Simulation summary

Formula  Space group  Functional  Electron mass (along b) [m_e]  Electron mass (along c) [m_e]  Electron mass (along a) [m_e]
CuKS  Pnma, no. 62  r2SCAN+rVV10  0.24  1.0  1.5